According to PET-OMAD-S (machine-learned potential), hexagonal Sc2AuAl3 (P63/mmc) has a bulk elastic modulus of 95 GPa. According to PET-OMAD-S (machine-learned potential), trigonal CsYCdBr6 (P312) has a bulk elastic modulus of 14 GPa. According to EAM (force field), tetragonal Fe5Pt2PdNi2 (P4mm) has a bulk elastic modulus of 173 GPa. According to r²SCAN, triclinic MgHg2SSe2 (P1) has a bulk elastic modulus of 52 GPa. According to HSE, orthorhombic CuFeCoGe2 (Pmma) has a bulk elastic modulus of 189 GPa. According to r²SCAN, monoclinic Pt6Zn2PbSb3 (Pm) has a bulk elastic modulus of 124 GPa. At the PET-OMAD-S (machine-learned potential) level, monoclinic La2PtSi (P21/m) shows a bulk elastic modulus of 76 GPa. At the PET-OMAD-S (machine-learned potential) level, tetragonal K2SrCdBi2 (P-4m2) shows a bulk elastic modulus of 18 GPa. According to GGA-PBEsol, HfZrGa2 (I41md) has a bulk elastic modulus of 129 GPa. According to GGA-PBEsol, monoclinic La5ScAs2S (Cm) has a bulk elastic modulus of 48 GPa. At the GGA-PBEsol level, tetragonal Nb7Ru (I4/mmm) shows a bulk elastic modulus of 203 GPa. At the PET-OMat-S (machine-learned potential) level, Al6B2N2AsP5 (P1) shows a bulk elastic modulus of 99 GPa. According to PET-MAD-S 1.6 (machine-learned potential), orthorhombic InGa2As2Sb (Imm2) has a bulk elastic modulus of 54 GPa. According to vdW-DF3-opt1, cubic AuCuSi (F-43m) has a bulk elastic modulus of 132 GPa. At the MACE-MPA-0 (machine-learned potential) level, trigonal Ru3Co2Ni (P3m1) shows a bulk elastic modulus of 235 GPa. According to GGA-PBEsol, monoclinic CoVS3 (P21/m) has a bulk elastic modulus of 101 GPa. At the GGA-PBEsol level, orthorhombic Ga2AlAs2Sb (Imm2) shows a bulk elastic modulus of 63 GPa. At the PET-OMAD-S (machine-learned potential) level, tetragonal Mg3Cd3La8Ge2 (I4/mmm) shows a bulk elastic modulus of 44 GPa. At the PET-MAD-S 1.6 (machine-learned potential) level, Sc6In2N (Fm-3m) shows a bulk elastic modulus of 75 GPa. According to EAM (force field), Cu2Ag4Au2Al (Cm) has a bulk elastic modulus of 132 GPa. According to PET-OMAD-S (machine-learned potential), monoclinic La2Ir2Al2Ga (C2/m) has a bulk elastic modulus of 100 GPa. At the MACE-MPA-0 (machine-learned potential) level, Mn2FePd3Ni3 (R32) (remark: not the ground state) shows a bulk elastic modulus of 143 GPa. According to SevenNet-0 (machine-learned potential), monoclinic MnFeB8 (P2/m) has a bulk elastic modulus of 239 GPa. According to r²SCAN, orthorhombic Pd3In (Fmmm) has a bulk elastic modulus of 162 GPa. At the GGA-PBEsol level, Ba3Ca3As2P4 (P-62m) shows a bulk elastic modulus of 46 GPa. At the GGA-PBEsol level, tetragonal Co3Ni2Si5 (P4/mmm) shows a bulk elastic modulus of 218 GPa. At the SevenNet-0 (machine-learned potential) level, Sr2HfZrO6 (P4/m) shows a bulk elastic modulus of 152 GPa. At the GGA-PBEsol level, triclinic RbLiH2BrCl3 (P1) shows a bulk elastic modulus of 13 GPa. At the PET-OMat-S (machine-learned potential) level, monoclinic BaCaCoN2 (C2/m) shows a bulk elastic modulus of 56 GPa. At the MACE-MPA-0 (machine-learned potential) level, orthorhombic SnPbSb2O4Cl2 (Amm2) shows a bulk elastic modulus of 42 GPa. At the GGA-PBEsol level, tetragonal Hf3Zn2In (P4/mmm) shows a bulk elastic modulus of 115 GPa. At the GGA-PBEsol level, tetragonal MnPt7Ge2 (I4/mmm) shows a bulk elastic modulus of 216 GPa.